Calculations on C₄H₈N₃O₄As (space group #1) (pressure: 1 GPa) with r²SCAN+D3(BJ) (remark: doubtful) yield a harmonic mean of the directional hole effective masses of 4.918 mₑ.

Calculations on In3PAs2 (space group Pm) (Pm order with 44% unlike pairs) with MS0 (remark: doubtful: the gap is so narrow that the bands may be inverted) yield a harmonic mean of the directional hole effective masses of 0.059 mₑ.

With r²SCAN, we obtain for Ag₂S₃SeSnSr (space group #1) a harmonic mean of the directional hole effective masses of 0.409 mₑ.

Calculations on AlInN₅Sc₃ (space group #160) with LAK yield a harmonic mean of the directional hole effective masses of 0.653 mₑ.

Calculations on CaSn₂Te₃ (space group #164) (under biaxial strain of +2% in the (0001) plane) with DFT-LDA yield a harmonic mean of the directional hole effective masses of 0.109 mₑ, an energy relative to the unstrained structure of 4.872 meV per atom and a direction-averaged in-plane stress σ_ip (positive for tension) of 1.247 GPa.

Calculations on La₄NiO₈ (space group #65) with r²SCAN (remark: doubtful) yield a harmonic mean of the directional hole effective masses of 3.111 mₑ.

With optB88-vdW, we obtain for BiCl₆Ga (space group #148) (remark: doubtful) a harmonic mean of the directional hole effective masses of 1.604 mₑ.

Calculations on Ca₃HfMn₂O₉ (space group #164) with GGA-PBEsol (remark: doubtful) yield a harmonic mean of the directional hole effective masses of 3.084 mₑ.